{"compound": "gaseous NbCl5(PMe3)", "system": "name: pentachloro(trimethylphosphine)niobium", "method": "ωB97X-D3(BJ)", "shortest distance from the central niobium atom to a ligand chlorine atom [Å]": 2.280, "longest centre–ligand distance r_max(Nb–Cl) [Å]": 2.336, "R_Nb–P [Å]": 2.648, "smallest Cl–Nb–Cl valence angle [°]": 88, "∠(Cl–Nb–Cl)_max [°]": 164, "smallest Cl–Nb–P valence angle [°]": 78}